DFT (r2SCAN) run on LaCaNS (#160) (remark: signs depend on the cell's orientation) finished: d15 = -26.5 pC/N, d22 = 14.1 pC/N, d31 = -2.2 pC/N, d33 = -0.1 pC/N
r2SCAN+rVV10 and HSE06 run on Eu₄OCl₆ (#186) (remark: signs depend on the cell's orientation) finished: d15 = 4.2 pC/N, d31 = 2.3 pC/N, d33 = -6.0 pC/N